Calculated properties

At the DFT-r2SCAN level, the Ge-Ge pair (Ge_Zr–Ge_Zr) in monoclinic zirconium(IV) oxide [P21/c] (minimum-energy configuration at every charge state) (remark: not checked against measurements) shows a relaxation volume at charge -2, Fermi level at the top of the valence band of 6.6 Å3, a relaxation volume ΔV_rel of the -2 charge state, Fermi energy at the conduction band edge of 6.3 Å3, a slope of defect formation energy vs. (001) biaxial tensile strain, charge state -2, Fermi level at VBM of 45 meV/% and a strain sensitivity of the charged-state formation energy at the VBM, q = -2, uniaxial tensile stress along [100], signed per unit tensile strain of -80 meV/%.

According to DFT-r2SCAN, the Y-vacancy pair (Y_Ca–V_Ca) in α-calcium difluoride (minimum-energy configuration at every charge state) (remark: not checked against measurements) has a relaxation volume at charge -1, Fermi level at the top of the valence band of 10.1 Å3, a relaxation volume ΔV_rel of the -1 charge state, Fermi energy at the conduction band edge of -0.7 Å3, a min. slope of formation energy vs. (001) biaxial tensile strain across orientational variants of the defect, q = -1, E_F = VBM of -85 meV/%, a maximum dE_f/dε over defect orientations for biaxial tensile strain in the (001) plane, q = -1, E_F at the VBM of -79 meV/%, a rate of change of the formation energy with uniaxial-stress tensile strain along [110], q = -1, Fermi energy at the valence band edge, lowest value over orientations of -25 meV/% and a max. dE_f/dε over orientations (uniaxial stress ∥ [110], tensile ε > 0, q = -1, E_F = E_VBM) of -20 meV/%.

According to DFT-HSE06, the Ti-vacancy pair (Ti_Hf–V_O) in baddeleyite-type hafnium(IV) oxide (minimum-energy configuration at every charge state) (remark: not checked against measurements) has a relaxation volume at charge +2, Fermi level at the top of the valence band of -4.6 Å3, a relaxation volume ΔV_rel of the +2 charge state, Fermi energy at the conduction band edge of -4.5 Å3, a slope of defect formation energy vs. (001) biaxial tensile strain, charge state +2, Fermi level at VBM of 121 meV/% and a strain sensitivity of the charged-state formation energy at the VBM, q = +2, uniaxial tensile stress along [100], signed per unit tensile strain of 66 meV/%.

According to DD-r2SCAN, F on O's site next to Mg on Al's site in theta-Al2O3 [C2/m] (in its lowest form at each charge) (remark: not checked against measurements) has a relaxation volume at charge +1, Fermi level at the top of the valence band of 6.8 Å3 and a relaxation volume ΔV_rel of the +1 charge state, Fermi energy at the conduction band edge of 14.0 Å3.

According to DD-r2SCAN, Mg on Ga's site next to O on As's site in zinc-blende GaAs [F-43m] (in its lowest form at each charge) has a relaxation volume at charge -2, Fermi level at the top of the valence band of -14.0 Å3, a relaxation volume ΔV_rel of the -2 charge state, Fermi energy at the conduction band edge of -50.3 Å3, a min. slope of formation energy vs. (001) biaxial tensile strain across orientational variants of the defect, q = -2, E_F = VBM of 31 meV/%, a maximum dE_f/dε over defect orientations for biaxial tensile strain in the (001) plane, q = -2, E_F at the VBM of 163 meV/%, a rate of change of the formation energy with uniaxial-stress tensile strain along [110], q = -2, Fermi energy at the valence band edge, lowest value over orientations of -33 meV/% and a max. dE_f/dε over orientations (uniaxial stress ∥ [110], tensile ε > 0, q = -2, E_F = E_VBM) of 98 meV/%.

According to DD-r2SCAN, the Si-F pair (Si_C–F_i) in 4H-carborundum (minimum-energy configuration at every charge state) (remark: not checked against measurements) has a relaxation volume at charge +3, Fermi level at the top of the valence band of 17.2 Å3, a relaxation volume ΔV_rel of the +3 charge state, Fermi energy at the conduction band edge of 18.6 Å3, a slope of defect formation energy vs. (001) biaxial tensile strain, charge state +3, Fermi level at VBM of -756 meV/%, a rate of change of the formation energy with uniaxial-stress tensile strain along [100], q = +3, Fermi energy at the valence band edge, lowest value over orientations of -319 meV/% and a max. dE_f/dε over orientations (uniaxial stress ∥ [100], tensile ε > 0, q = +3, E_F = E_VBM) of -267 meV/%.

According to DFT-HSE06, the F-vacancy pair (F_O–V_O) in α-quartz germanium(IV) oxide [P3121] (minimum-energy configuration at every charge state) (remark: not checked against measurements) has a relaxation volume at charge +1, Fermi level at the top of the valence band of -11.9 Å3, a relaxation volume ΔV_rel of the +1 charge state, Fermi energy at the conduction band edge of -2.9 Å3, a slope of defect formation energy vs. (001) biaxial tensile strain, charge state +1, Fermi level at VBM of 57 meV/%, a rate of change of the formation energy with uniaxial-stress tensile strain along [100], q = +1, Fermi energy at the valence band edge, lowest value over orientations of 7 meV/% and a max. dE_f/dε over orientations (uniaxial stress ∥ [100], tensile ε > 0, q = +1, E_F = E_VBM) of 42 meV/%.

According to DFT-r2SCAN, Ga at an interstitial site (Ga_i) in zinc-blende aluminium arsenide [F-43m] (in the energetically most favorable arrangement on its migration route) (remark: not checked against measurements) has a relaxation volume at charge +1, Fermi level at the top of the valence band of 15.4 Å3 and a relaxation volume ΔV_rel of the +1 charge state, Fermi energy at the conduction band edge of 12.2 Å3.

According to DD-r2SCAN, F at an interstitial site (F_i) in tetragonal zirconium(IV) silicate (ZrSiO4) [I41/amd] (in the energetically most favorable arrangement on its migration route) (remark: a rival form or path lies close; not checked against measurements) has a relaxation volume at charge +1, Fermi level at the top of the valence band of 8.2 Å3 and a relaxation volume ΔV_rel of the +1 charge state, Fermi energy at the conduction band edge of 12.5 Å3.

At the DFT-r2SCAN level, the Zn-vacancy pair (Zn_Al–V_Al) in 2H-aluminium nitride (minimum-energy configuration at every charge state) (remark: the spin is unsure; not checked against measurements) shows a defect relaxation volume for q = 0 of 8.9 Å3, a slope of the defect formation energy versus biaxial strain in the (001) plane (tensile positive) for charge state 0 of -187 meV/% and a strain derivative of the defect formation energy under uniaxial tension along [100], charge state 0 of -67 meV/%.

According to r2SCAN (VASP), S on Au's site at the intrinsic stacking fault on (111) in cubic gold (Au) [Fm-3m] has a ΔV_rel at a site remote from the fault plane of 3.1 Å3.

According to DFT-HSE06, N on O's site next to Si on Y's site in cubic Y2O3 [Ia-3] (in its lowest form at each charge) (remark: not checked against measurements) has a relaxation volume at charge -2, Fermi level at the top of the valence band of 3.0 Å3, a relaxation volume ΔV_rel of the -2 charge state, Fermi energy at the conduction band edge of -6.3 Å3, a min. slope of formation energy vs. (001) biaxial tensile strain across orientational variants of the defect, q = -2, E_F = VBM of -41 meV/%, a maximum dE_f/dε over defect orientations for biaxial tensile strain in the (001) plane, q = -2, E_F at the VBM of -13 meV/%, a rate of change of the formation energy with uniaxial-stress tensile strain along [110], q = -2, Fermi energy at the valence band edge, lowest value over orientations of -81 meV/% and a max. dE_f/dε over orientations (uniaxial stress ∥ [110], tensile ε > 0, q = -2, E_F = E_VBM) of 60 meV/%.

At the DFT-PBEsol level, interstitial Co in Si2N2O [Cmc21] (in the lowest form on its migration path) (remark: a rival form or path lies close; not checked against measurements) shows a relaxation volume at charge +1, Fermi level at the top of the valence band of -9.2 Å3 and a relaxation volume ΔV_rel of the +1 charge state, Fermi energy at the conduction band edge of 1.2 Å3.

At the DD-r2SCAN level, Sn on Si's site next to Zr on Si's site in alpha-quartz SiO2 [P3221] (in its lowest form at each charge) (remark: the pair may not be bound; not checked against measurements) shows a defect relaxation volume for q = 0 of 35.7 Å3, a slope of the defect formation energy versus biaxial strain in the (001) plane (tensile positive) for charge state 0 of -155 meV/%, a strain sensitivity of the defect formation energy under [100] uniaxial tensile stress, signed minimum over orientations (q = 0) of -102 meV/% and a strain derivative of the defect formation energy for uniaxial stress along [100] (tensile strain positive), charge state 0, maximum over defect orientations of -24 meV/%.

According to RPBE, the Ag-vacancy pair (Ag_Pt–V_Pt) in cubic platinum (Pt) [Fm-3m] (in the energetically most favorable arrangement on its migration route) (remark: a rival form or path lies close; the same calculation in PBEsol missed its lab check) has a relaxation volume of -4.9 Å3.

According to DD-r2SCAN, the S-vacancy pair (S_O–V_O) in β-gallium sesquioxide [C2/m] (minimum-energy configuration at every charge state) (remark: not checked against measurements) has a relaxation volume at charge +2, Fermi level at the top of the valence band of 15.3 Å3, a relaxation volume ΔV_rel of the +2 charge state, Fermi energy at the conduction band edge of 29.7 Å3, a slope of defect formation energy vs. (001) biaxial tensile strain, charge state +2, Fermi level at VBM of -153 meV/% and a strain sensitivity of the charged-state formation energy at the VBM, q = +2, uniaxial tensile stress along [100], signed per unit tensile strain of 15 meV/%.